First-principles data

| compound | case | functional | remark | vacancy-mediated migration barrier of substitutional Pt on Cu sites along [-101], as an Pt–vacancy pair [eV] | vacancy-mediated migration barrier of substitutional Pt on Cu sites along [1-21], as an Pt–vacancy pair [eV] |
|---|---|---|---|---|---|
| Pt diffusion along the coincidence interface of Cu(111) with β-Si₃N₄(0001) | 9:1 coincidence cell, rotation angle 0°, Si₃N₄ strained by -0.3% and -0.3% | DFT (PBEsol) | the same calculation in r2SCAN missed its lab check; an idealized interface | 1.33 | 1.33 |